At the HISS level, a (0 1 0) slab of ScNbO₄ (scandium niobate) (C2/c, no. 15) (5.2 Å film) (remark: doubtful: it includes the strain energy of another functional's geometry) shows a surface formation energy of 1.2 J m-2. At the AM05 level, a (11-20) slab of LuNaSe₂ (R-3m, no. 166) (10.0 Å film) (remark: doubtful: it includes the strain energy of another functional's geometry) shows a surface formation energy of 0.8 J m-2. At the HSE06 level, a (1 1 0) slab of Cu₂Ti₃Hf (P4mm, no. 99) (6.3 Å film) (remark: doubtful: it includes the strain energy of another functional's geometry) shows a surface formation energy of 2.2 J m-2. At the r2SCAN level, a (11-20) slab of TaZr₂C₂N (P3m1, no. 156) (4.8 Å film) shows a surface formation energy of 3.3 J m-2. According to r2SCAN, a (11-20) slab of Zn₄CdS₂Se₃ (R3m, no. 160) (7.9 Å film) has a surface formation energy of 0.4 J m-2. At the PBEsol level, a (11-20) slab of InZnSc (P6₃mc, no. 186) (4.5 Å film) shows a surface formation energy of 1.2 J m-2. At the HSE06 level, a (0 1 0) slab of VCuO₃ (Cm, no. 8) (9.4 Å film) (remark: doubtful: it includes the strain energy of another functional's geometry) shows a surface formation energy of 0.9 J m-2. At the SevenNet-0 (machine-learned potential) level, a (1 0 1) slab of SnSr₄P (P4/mmm, no. 123) (13.1 Å film) shows a surface formation energy of 0.3 J m-2. At the PBEsol level, a (1 1 0) slab of Pd₂ScY (P4/mmm, no. 123) (9.5 Å film) shows a surface formation energy of 1.2 J m-2. At the PET-OMat-S (machine-learned potential) level, a (1 0 0) slab of Ni₂PtMo (I4/mmm, no. 139) (5.6 Å film) shows a surface formation energy of 2.4 J m-2. At the HSE06 level, a (1 0 0) slab of InCu₂Rh (I-4m2, no. 119) (7.8 Å film) (remark: doubtful: it includes the strain energy of another functional's geometry) shows a surface formation energy of 1.4 J m-2. At the r2SCAN level, a (0 1 0) slab of LaSb₂ (lanthanum diantimonide) (P2₁/c, no. 14) (14.5 Å film) (remark: doubtful: it includes the strain energy of another functional's geometry) shows a surface formation energy of 0.7 J m-2. At the r2SCAN level, a (1 0 0) slab of AgAu₂Pd₆ (C2/m, no. 12) (8.4 Å film) shows a surface formation energy of 1.7 J m-2. At the r²SCAN+SOC level, a (11-20) slab of Al₃InP₂Sb₂ (R3m, no. 160) (8.4 Å film) (remark: doubtful: it includes the strain energy of another functional's geometry) shows a surface formation energy of 0.6 J m-2. At the PBEsol level, the (10-10) surface of LaPtPdIn (P63mc) (12.0 Å film) shows a surface formation energy of 1.5 J m-2. At the HSE06 level, a (0 1 0) slab of MoCaBa₂O₆ (C2/m, no. 12) (5.9 Å film) (remark: doubtful: it includes the strain energy of another functional's geometry) shows a surface formation energy of 0.9 J m-2. At the PBEsol level, a (0 0 1) slab of AgSr₂ (C2/m, no. 12) (22.5 Å film) shows a surface formation energy of 0.5 J m-2. According to r2SCAN, a (1 0 0) slab of Zn₄Pd₄Ba₃ (I-43m, no. 217) (7.9 Å film) has a surface formation energy of 0.8 J m-2. At the r2SCAN level, a (0 1 0) slab of Sc₄N₂Se₃ (C2/m, no. 12) (5.5 Å film) shows a surface formation energy of 1.3 J m-2. At the PBEsol level, a (1 1 0) slab of SnZnRhRu (F-43m, no. 216) (6.5 Å film) shows a surface formation energy of 1.8 J m-2. According to r2SCAN, a (10-10) slab of GaCuLa (P-62m, no. 189) (6.1 Å film) has a surface formation energy of 1.1 J m-2. At the PET-OMAD-S (machine-learned potential) level, the (010) surface of BaSn2Te3 (P-1) (7.0 Å film) shows a surface formation energy of 0.5 J m-2. According to PBEsol, a (11-20) slab of Y₂CS (P6₃/mmc, no. 194) (7.3 Å film) has a surface formation energy of 1.5 J m-2. At the LDA level, a (0 1 0) slab of Ga₂AuMgBa (Imm2, no. 44) (11.4 Å film) (remark: doubtful: it includes the strain energy of another functional's geometry) shows a surface formation energy of 0.9 J m-2. According to r2SCAN, a (11-20) slab of VTiHf₂N₄ (R-3m, no. 166) (4.6 Å film) has a surface formation energy of 2.9 J m-2. At the PBEsol level, a (0 1 0) slab of CrMo₄W₄ (Fmmm, no. 69) (4.7 Å film) shows a surface formation energy of 3.7 J m-2. According to r2SCAN, a (0 0 1) slab of CrBr₂ (chromium dibromide) (P4₂/mnm, no. 136) (5.6 Å film) has a surface formation energy of 0.5 J m-2. According to MS1, the (110) surface of ZrPdIn2 (Cmcm) (8.1 Å film) (remark: doubtful: it includes the strain energy of another functional's geometry) has a surface formation energy of 1.5 J m-2. According to PBEsol, a (1 1 0) slab of Zn₃Au₂Rh (P4/mmm, no. 123) (6.4 Å film) has a surface formation energy of 1.3 J m-2. According to optB86b-vdW, a (0 1 0) slab of Ga₂CrSb₂ (Ibam, no. 72) (17.5 Å film) (remark: doubtful: it includes the strain energy of another functional's geometry) has a surface formation energy of 0.6 J m-2. According to MS-PBEl, a (1 0 0) slab of OsThSi₃ (I4mm, no. 107) (12.6 Å film) (remark: doubtful: it includes the strain energy of another functional's geometry) has a surface formation energy of 1.6 J m-2. According to r2SCAN, a (1 0 0) slab of Ga₅Ti₂ (P4/mbm, no. 127) (9.0 Å film) has a surface formation energy of 1.6 J m-2.